Computed values

| Formula | Case | Method | Remark | Energy difference between heaped or upright and flat-lying structures (former minus latter) [eV] |
|---|---|---|---|---|
| a 6-atom Bi cluster on bare Si(100), with buckled dimers (p(2×2)) | unreacted with the surface | PBEsol | the same calculation in r2SCAN+rVV10 missed its lab check | 0.70 |
| GaAs(110)-supported Fe_3 cluster (bare support) | unreacted adsorbed state | r²SCAN+rVV10 | this method missed its lab check; an atom lies within the surface; rests on an intact structure that is metastable against reacting with the surface; its magnetic state differs between methods | -0.45 |